Computed values

[vdW-DF3-opt1] Mg2PdO4 (Cmmm) (remark: without LO-TO splitting): top zone-centre optical mode = 589 cm-1
[HSE06+D3(BJ)] LiTeO₃F (C2/m) (remark: without LO-TO splitting): top zone-centre optical mode = 921 cm-1
[DFT-HSE06] SrCa2Ga4 (Immm), +3.6% biaxial strain in the (001) plane (remark: doubtful: differences from other cells or methods may come from unequal k-meshes, smearings or other settings; without LO-TO splitting): top zone-centre optical mode = 194 cm-1
[DFT-PBEsol] Sc3ZnGa3Ge2 (P-62m) (remark: without LO-TO splitting): top zone-centre optical mode = 246 cm-1
[MACE-MPA-0 (machine-learned potential)] ordered Ti₀.₇₅Hf₀.₂₅Zn (P4/mmm) (remark: without LO-TO splitting): top zone-centre optical mode = 227 cm-1
[DFT-PBEsol] PdMg₃Ca₂ (R3̄m) (remark: without LO-TO splitting): top zone-centre optical mode = 307 cm-1
[DFT-r2SCAN] SnAu₃ (Pmmn) (remark: without LO-TO splitting): top zone-centre optical mode = 135 cm-1
[SevenNet-l3i5 (machine-learned potential)] ordered Zr₃In₀.₅Al₀.₅ (Pm3̄) (remark: without LO-TO splitting): top zone-centre optical mode = 210 cm-1
[EAM (force field)] Mo₈Ta (I4/mmm) (remark: without LO-TO splitting): top zone-centre optical mode = 252 cm-1
[GFN1-xTB (tight binding)] In5NP2As2 (R3m), -1.6% biaxial strain in the (0001) plane (remark: without LO-TO splitting): top zone-centre optical mode = 445 cm-1
[DFT (LDA)] Ag2ZrCl6 (R-3) (remark: without LO-TO splitting): top zone-centre optical mode = 331 cm-1
[MACE-MPA-0 (machine-learned potential)] Al₂Pt₂La (P4/mmm), lattice parameters set to LaPt₂Zn₂ values (remark: without LO-TO splitting): top zone-centre optical mode = 340 cm-1